DFT results

Task: estimate the r²SCAN result for LiTlCoS2 (Imma).
Answer: calculated density 5.45 g/cm³, ΔE vs. competing phases 22 meV per atom and energy of cohesion 3.63 eV/atom

Q: What does r²SCAN give for Fe3Pd2Rh (No. 25)?
A: The calculated density is 9.80 g/cm³, the ΔE vs. competing phases is 62 meV per atom, the energy of cohesion is 4.72 eV/atom and the density of states at the Fermi level is 0.56 per eV per atom.

Q: What does r²SCAN+D4 give for AuF8Sb (No. 2)?
A: The calculated density is 5.33 g/cm³ and the ΔE vs. competing phases is 27 meV per atom.

Task: estimate the HSEsol result for BaAuAs (P63/mmc).
Answer: calculated density 8.53 g/cm³ and ΔE vs. competing phases -168 meV per atom

Q: What does r²SCAN give for MgTi2O2(AsO4)2 (P21/c)?
A: The calculated density is 3.80 g/cm³, the ΔE vs. competing phases is 10 meV per atom and the energy of cohesion is 5.40 eV/atom.

Task: estimate the r²SCAN result for Nb9Ti4 (No. 87).
Answer: calculated density 7.37 g/cm³, energy of cohesion 5.86 eV/atom and density of states at the Fermi level 1.475 per eV per atom

Experimentally, Hg2Cl2 (I4/mmm) has a cohesive energy of 631.21 kJ/mol, or 1.6355 eV per atom (298 K). Experimentally, Hg2Cl2 (calomel, I4/mmm) has a density of 7.2 g/cm³.
Q: What does r²SCAN+rVV10 give for ClHg (No. 2)?
A: The calculated density is 7.47 g/cm³ and the energy of cohesion is 1.75 eV/atom.

Task: estimate the r²SCAN result for CuLi5PbTl2 (No. 65).
Answer: calculated density 6.93 g/cm³, ΔE vs. competing phases 105 meV per atom, energy of cohesion 2.26 eV/atom and density of states at the Fermi level 0.31 per eV per atom